Computed values

## a-WO3 (4.1 OH/nm², model of W native oxide) vs. a-HfO2 (6.7 OH/nm²), initial uptake of tetrakis(dimethylamido)hafnium after the inhibitor trimethoxy(propyl)silane (100 Pa; a layer with a one-molecule gap in each cell wherever it stays), precursor at 10 Pa
transition-state theory on HSE06-D3(BJ)//r2SCAN+rVV10 (no better than guessing on published processes) results
remark: r2SCAN+rVV10 missed its lab check on sticking probabilities; first steps on ideal surfaces, not a film's selectivity; one patch of a glass that a learned potential made; the limits are for a further step that takes 1 s or no time; this approach missed its lab check on selectivity; uptake on oxidised W is rough
lower bound of log10 of the oxidized-W-to-HfO2 uptake-rate ratio at 150 °C: 4.7
log10(r_ox-W/r_HfO2) upper bound (150 °C): 11.3